Simulation summary

Task: estimate the HSE06 with spin–orbit coupling result for electrons in MgPdF6 (P-31c).
Answer: maximum power factor per unit relaxation time (PF/τ) at 300 K 23 ×10¹⁰ W/(m K² s), maximum power factor per unit relaxation time (PF/τ) at 600 K 33 ×10¹⁰ W/(m K² s) and maximum power factor per unit relaxation time (PF/τ) at 900 K 33 ×10¹⁰ W/(m K² s)

Task: estimate the r2SCAN with spin–orbit coupling result for hole-type charge carriers in orthorhombic ZnSiAsP (I2_12_12_1, no. 24).
Answer: maximum power factor per unit relaxation time (PF/τ) at 300 K 13 ×10¹⁰ W/(m K² s), maximum power factor per unit relaxation time (PF/τ) at 600 K 43 ×10¹⁰ W/(m K² s) and maximum power factor per unit relaxation time (PF/τ) at 900 K 79 ×10¹⁰ W/(m K² s)

Task: estimate the r2SCAN with spin–orbit coupling result for hole-type charge carriers in vacancy-ordered double perovskite Cs2SnCl6.
Answer: maximum power factor per unit relaxation time (PF/τ) at 300 K 23 ×10¹⁰ W/(m K² s), maximum power factor per unit relaxation time (PF/τ) at 600 K 31 ×10¹⁰ W/(m K² s) and maximum power factor per unit relaxation time (PF/τ) at 900 K 35 ×10¹⁰ W/(m K² s)

Task: estimate the r2SCAN with spin–orbit coupling result for hole-type charge carriers in tetragonal Rb2CaH4 (I4/mmm, no. 139).
Answer: maximum power factor per unit relaxation time (PF/τ) at 300 K 21 ×10¹⁰ W/(m K² s), maximum power factor per unit relaxation time (PF/τ) at 600 K 30 ×10¹⁰ W/(m K² s) and maximum power factor per unit relaxation time (PF/τ) at 900 K 33 ×10¹⁰ W/(m K² s)

Q: What does HSE06 with spin–orbit coupling give for holes in CuInZrSe2S (Cmcm)?
A: The maximum power factor per unit relaxation time (PF/τ) at 300 K is 7.2 ×10¹⁰ W/(m K² s), the maximum power factor per unit relaxation time (PF/τ) at 600 K is 20 ×10¹⁰ W/(m K² s) and the maximum power factor per unit relaxation time (PF/τ) at 900 K is 31 ×10¹⁰ W/(m K² s).

Task: estimate the HSE06 with spin–orbit coupling result for n-type carriers in anti-bixbyite Mg3N2.
Answer: maximum power factor per unit relaxation time (PF/τ) at 300 K 1.9 ×10¹⁰ W/(m K² s), maximum power factor per unit relaxation time (PF/τ) at 600 K 5.2 ×10¹⁰ W/(m K² s) and maximum power factor per unit relaxation time (PF/τ) at 900 K 9.4 ×10¹⁰ W/(m K² s)

Task: estimate the HSE06 with spin–orbit coupling result for electrons in cubic Rb2TiF6 (Fm-3m) (remark: The electrons are so heavy that they may hop rather than move in bands, which the calculation assumes).
Answer: maximum power factor per unit relaxation time (PF/τ) at 300 K 5.4 ×10¹⁰ W/(m K² s), maximum power factor per unit relaxation time (PF/τ) at 600 K 3.4 ×10¹⁰ W/(m K² s) and maximum power factor per unit relaxation time (PF/τ) at 900 K 2.4 ×10¹⁰ W/(m K² s)

Q: What does HSE06 with spin–orbit coupling give for n-type carriers in monoclinic BaAg2SnSe2S2 (C2, no. 5)?
A: The largest ratio of power factor to scattering time at 600 K with a thermopower of at least 100 μV/K in magnitude is 6.1 ×10¹⁰ W/(m K² s) and the largest ratio of power factor to scattering time at 900 K with a thermopower of at least 100 μV/K in magnitude is 11 ×10¹⁰ W/(m K² s).

Task: estimate the HSE06 with spin–orbit coupling result for n-type carriers in hexagonal NaBaBi (P-62m, no. 189).
Answer: maximum power factor per unit relaxation time (PF/τ) at 300 K 2.8 ×10¹⁰ W/(m K² s), maximum power factor per unit relaxation time (PF/τ) at 600 K 9.0 ×10¹⁰ W/(m K² s) and maximum power factor per unit relaxation time (PF/τ) at 900 K 16 ×10¹⁰ W/(m K² s)

Q: What does HSE06 with spin–orbit coupling give for electrons in AgZnAsO4 (I-4)?
A: The maximum power factor per unit relaxation time (PF/τ) at 300 K is 2.5 ×10¹⁰ W/(m K² s), the maximum power factor per unit relaxation time (PF/τ) at 600 K is 7.0 ×10¹⁰ W/(m K² s) and the maximum power factor per unit relaxation time (PF/τ) at 900 K is 13 ×10¹⁰ W/(m K² s).

Task: estimate the r2SCAN with spin–orbit coupling result for hole-type charge carriers in 2H-WS2 (remark: The undoped crystal's own electrons and holes change the coefficient by 10 μV/K or more up to 10¹⁸ per cm³ at 900 K, and the second set's often at heavier doping and lower temperature too. Those values hang on the gap, and on giving electrons and holes the same relaxation time. r2SCAN usually makes a gap too narrow. HSE06 gives these bands a gap of 1.51 eV).
Answer: largest ratio of power factor to scattering time at 300 K with a thermopower of at least 100 μV/K in magnitude 3.2 ×10¹⁰ W/(m K² s), largest ratio of power factor to scattering time at 600 K with a thermopower of at least 100 μV/K in magnitude 10 ×10¹⁰ W/(m K² s) and largest ratio of power factor to scattering time at 900 K with a thermopower of at least 100 μV/K in magnitude 20 ×10¹⁰ W/(m K² s)

Task: estimate the HSE06 result for hole-type charge carriers in hexagonal Pm2O3.
Answer: maximum power factor per unit relaxation time (PF/τ) at 300 K 21 ×10¹⁰ W/(m K² s), maximum power factor per unit relaxation time (PF/τ) at 600 K 51 ×10¹⁰ W/(m K² s) and maximum power factor per unit relaxation time (PF/τ) at 900 K 69 ×10¹⁰ W/(m K² s)

Q: What does HSE06 with spin–orbit coupling give for holes in Ba5SrTe6 (C2/m)?
A: The maximum power factor per unit relaxation time (PF/τ) at 300 K is 6.0 ×10¹⁰ W/(m K² s), the maximum power factor per unit relaxation time (PF/τ) at 600 K is 19 ×10¹⁰ W/(m K² s) and the maximum power factor per unit relaxation time (PF/τ) at 900 K is 34 ×10¹⁰ W/(m K² s).

Task: estimate the HSE06 with spin–orbit coupling result for n-type carriers in tetragonal Sr4SnTe5 (I4/mmm, no. 139).
Answer: largest ratio of power factor to scattering time at 300 K with a thermopower of at least 100 μV/K in magnitude 6.6 ×10¹⁰ W/(m K² s) and largest ratio of power factor to scattering time at 600 K with a thermopower of at least 100 μV/K in magnitude 27 ×10¹⁰ W/(m K² s)

Task: estimate the HSE06 with spin–orbit coupling result for hole-type charge carriers in sudovikovite (PtSe2).
Answer: maximum power factor per unit relaxation time (PF/τ) at 300 K 4.4 ×10¹⁰ W/(m K² s), maximum power factor per unit relaxation time (PF/τ) at 600 K 16 ×10¹⁰ W/(m K² s) and maximum power factor per unit relaxation time (PF/τ) at 900 K 31 ×10¹⁰ W/(m K² s)

Q: What does HSE06 with spin–orbit coupling give for holes in BaPdS2 (Cmcm)?
A: The maximum power factor per unit relaxation time (PF/τ) at 300 K is 14 ×10¹⁰ W/(m K² s), the maximum power factor per unit relaxation time (PF/τ) at 600 K is 26 ×10¹⁰ W/(m K² s) and the maximum power factor per unit relaxation time (PF/τ) at 900 K is 33 ×10¹⁰ W/(m K² s).